First-principles data

Ru3Ni2Cu [P4mm]; BEEF-vdW; formation energy: 0.18 eV/atom
Ba4Mg3Zn [P4/mmm], +1.2% biaxial strain in the (001) plane; PET-MAD-S 1.6 (machine-learned potential); volume: 40.1 Å³/atom
CeSeF [P6_3/mmc]; PBEsol; volume: 19.4 Å³/atom
Zr4Cu3 [I4/mmm]; PET-OMAD-S (machine-learned potential); volume: 17.7 Å³/atom